Calculated properties

* K2ScSbTe3S in Pm, No. 6, ε_[001] = +1.2%, uniaxial: r2SCAN min. optical phonon freq. at Γ (imag. as negative) 49.83 cm^-1, average ε∞ 8.276, zero-frequency electronic refractive index (directional average) 2.877
* SrAg2S2 in P-3m1: LDA average volume per atom 21 A^3/atom
* In2Ga3As4Sb in Cm, No. 8: r2SCAN min. optical phonon freq. at Γ (imag. as negative) 50.98 cm^-1
* BaTiAs2 in P63/mmc: TM density of states within about 0.2 eV of the Fermi energy 0.272 states/eV per atom
* Mg4Se3Te in Cm, No. 8, ε_[010] = +0.5%, uniaxial: r2SCANh+SOC calculated band-gap energy 3.0 eV
* Rb2Mg2H4ClF in I4/mmm, No. 139: r2SCANh calculated Eg^dir 3.306 eV
* SnSi3 in Cm, +3% biaxial strain in the (001) plane: SevenNet-0 (machine-learned potential) energy relative to the unstrained structure 13.79 meV atom⁻¹, average of the two in-plane principal stresses (tension taken as positive) 3.022 GPa
* HgZn3S2Se2 in P3m1, No. 156: AM05+U average volume per atom 22 A^3/atom